Computed values

r²SCAN gives NiRh2Zn3 (P-3m1) a volume of 12.8 Å³ per atom.
r2SCAN+rVV10 predicts that the (102) face of BaLaO (P4/nmm) has a surface energy per unit area of 0.54 J m-2.
DD-RSH-CAM with spin-orbit coupling predicts that Na3WN3 (Cc) has a calculated band gap of 3.80 eV.
r²SCAN predicts that Y3Ge7 (Cmmm) has a B0 of 79 GPa.
r2SCAN, intrinsic part, bands filled at 300 K gives Sc2Ir6B (Fm-3m) a σSH (r2SCAN, spin ∥ spin current) of 0 ħ/e S/cm and a spin Hall conductivity σSH from the r2SCAN meta-GGA of -54 ħ/e S/cm.
r2SCAN with the gap of HSE06, with independent particles predicts that Cu2CdSiTeS3 (Cm) has a n_max at 1310 nm of 2.77.
Boltzmann equation in r2SCAN, with Ca's mass set to 112.4 gives CaAl4O7 (C2/c) (temperature: 300, mass of: Ca, mass: 112.4) a Tr(κph)/3 at T = 300 K from the phonon Boltzmann equation at the r2SCAN level, with one atomic species assigned a different mass of 7.70 W/m·K, a phonon thermal conductivity κph in the highest-κ direction at 300 K, from the Boltzmann equation with r2SCAN and a modified mass for one element of 9.68 W/m·K, a minimum over directions of the lattice thermal conductivity κl at 300 K from r2SCAN Boltzmann transport with mass substitution on one element of 6.69 W/m·K, a κL,max/κL,min at 300 K (r²SCAN, BTE, mass of one element modified) of 1.45, an orientationally averaged lattice thermal conductivity κl at 300 K with monoisotopic elements and mass substitution on one species (Peierls–Boltzmann equation, r2SCAN) of 7.76 W/m·K and a mean relative phonon linewidth at 300 K (BTE, r2SCAN, one element's mass changed) of 1.21 %.
PBEsol gives the (001) face of Sc3Cu4Si4 (Immm) a surface energy per unit area of 1.92 J m-2.